Calculated properties

Q: What does PBEsol+DMFT give for Co2PtCu4 (P1)?
A: The calculated band gap is 0.00 eV.

Task: estimate the LDA result for the (010) surface of CoFe (Cmme) (5.9 Å film) (remark: doubtful: it includes the strain energy of another functional's geometry).
Answer: surface energy σ 3.09 J/m^2

Task: estimate the BEEF-vdW result for Ti4RhPd (No. 123) (remark: doubtful: it includes the strain energy of another functional's geometry).
Answer: E_f -0.51 eV per atom

Task: estimate the r2SCAN result for Ti2GeO6(010) surface (No. 15) (12.3 Å film) (remark: doubtful: it includes the strain energy of another functional's geometry).
Answer: surface energy σ 1.55 J/m^2

Task: estimate the HSE06 result for the point defect V_{Ga}⁰ (site 3 of 4) in Ga2AlPSb2 (No. 1) (36-atom cell, from the pure elements) (remark: doubtful: it includes the strain energy of another functional's geometry).
Answer: formation energy E_f 3.22 eV

Q: What does r2SCAN give for the point defect Ca_{Hf} (14-fold site) in Hf3AlN (No. 63) (5.56% Ca)?
A: The unit cell dimension a is 3.313 Å, the b-axis lattice constant is 11.36 Å, the c-axis lattice parameter is 8.961 Å, the average of the 2 shortest interatomic distances from the doping site is 2.374 Å and the ΔV/V (per-atom volumes) is 1.476 %.

Task: estimate the HSE03 result for the point defect O_{F} (2-fold site) in LiTl4F5 (No. 87) (1 in 15).
Answer: calculated largest eigenvalue gap in the neighborhood of the Fermi level 2.696 eV and calculated HOMO-LUMO energy gap ΔE_HL 0.000 eV

Task: estimate the HSE06 result for a neutral Cd vacancy (site 4 of 4) in Cd4S3Se (Pm) (32-atom cell, from the pure elements) (remark: doubtful: it includes the strain energy of another functional's geometry).
Answer: formation energy E_f 5.18 eV

Q: What does PBEsol give for Ta2Si(100) surface (No. 140) (12.3 Å film)?
A: The DOS near E_F (about ±0.2 eV) is 0.798 states/eV per atom.

Q: What does PBEsol give for the point defect V_{Mo}⁰ in Ti3MoCo2Cu2 (No. 99) (32-atom cell)?
A: The DOS near E_F (about ±0.4 eV) is 0.879 states/eV per atom, the spin polarization near the Fermi level is -6.32 %, the cell spin magnetic moment is 3.386 μ_B and the highest spin moment of any atom is 0.682 μ_B.

Q: What does HSE06 give for a neutral Zr-on-Zn antisite in ZrCo2Zn (P4/mmm) (32-atom cell)?
A: The DOS near E_F (about ±0.4 eV) is 0.216 states/eV per atom.

Task: estimate the r2SCAN result for the point defect S_{i}⁰ in Y3AsS2 (No. 71) (30-atom cell).
Answer: largest displacement magnitude among host-lattice atoms 0.404 Å

Q: What does PBEsol give for a thin film exposing the (10-10) face of LaNi2Ga (about 11 Å thick (on the ordered crystal's own axes))?
A: The WF is 3.52 eV.

Q: What does r2SCAN give for Nb3V2CN4 (No. 156)?
A: The unit cell dimension a is 2.897 Å and the c-axis lattice parameter is 13.89 Å.

Q: What does SevenNet-l3i5 (machine-learned potential) give for the point defect Sr_{Rb} in vacancy-ordered double perovskite Rb2PtCl6 (No. 225) (1 in 8)?
A: The substitution energy is -2.20 eV.

Task: estimate the MS-PBEl result for the point defect Al_{i}⁰ in Ti3AlC (No. 63) (30-atom cell, from the pure elements) (remark: doubtful: it includes the strain energy of another functional's geometry).
Answer: formation energy E_f 3.12 eV

Q: What does PBEsol give for a neutral Ge-on-P antisite in Ca2Co4Ge3P (P4mm) (40-atom cell)?
A: The DOS near E_F (about ±0.4 eV) is 0.593 states/eV per atom, the cell spin magnetic moment is 0.000 μ_B and the highest spin moment of any atom is 0.000 μ_B.

Q: What does LDA give for NaAgF2(100) surface (No. 12) (13.6 Å film)?
A: The E_vac − E_CBM is 4.30 eV.

Task: estimate the optB88-vdW result for TaNb9C5 (No. 156).
Answer: DOS near E_F (about ±0.4 eV) 0.486 states/eV per atom

Q: What does PBEsol give for NbPt8 (No. 139)?
A: The DOS near E_F (about ±0.2 eV) is 0.867 states/eV per atom, the polycrystalline shear modulus in the Voigt-Reuss-Hill approximation is 99.45 GPa, the VRH Young's modulus is 267.2 GPa, the elastic stiffness coefficient c11 is 419.0 GPa, the elastic stiffness coefficient c12 is 192.2 GPa and the elastic stiffness coefficient c13 is 237.8 GPa.

Task: estimate the RS-DDH result for the point defect Pb_{In} in InGa2N3 (No. 31) (1 in 4) (remark: doubtful).
Answer: cell spin magnetic moment 0.500 μ_B and highest spin moment of any atom 0.097 μ_B

Task: estimate the r2SCAN result for Sc5Ir3 (No. 2).
Answer: unit cell dimension a 5.858 Å, b-axis lattice constant 7.435 Å and c-axis lattice parameter 7.856 Å

Q: What does PBEsol give for LaRuGe(100) surface (No. 129) (17.2 Å film)?
A: The surface energy σ is 1.31 J/m^2.

Q: What does r2SCAN give for the point defect V_{Ni}⁰ in CaIrNi (No. 12) (36-atom cell, from the pure elements)?
A: The formation energy E_f is 1.36 eV.